Within DFT-r2SCAN, the Ti_Hf-Si_Hf associate in polar orthorhombic HfO2 in Pca21 is found to have a pair binding energy for Si_Hf^{+} + Ti_Hf^{0} ⇌ (Si_Hf–Ti_Hf)^{+} (positive if bound) of 0.34 eV, a pair binding energy for Si_Hf^{0} + Ti_Hf^{0} ⇌ (Si_Hf–Ti_Hf)^{0} (positive if bound) of 0.43 eV, a pair binding energy for Si_Hf^{0} + Ti_Hf^{-} ⇌ (Si_Hf–Ti_Hf)^{-} (positive if bound) of 0.30 eV, a pair binding energy for Si_Hf^{-} + Ti_Hf^{-} ⇌ (Si_Hf–Ti_Hf)^{2-} (positive if bound) of 0.11 eV and a pair binding energy for Si_Hf^{2-} + Ti_Hf^{-} ⇌ (Si_Hf–Ti_Hf)^{3-} (positive if bound) of 0.10 eV.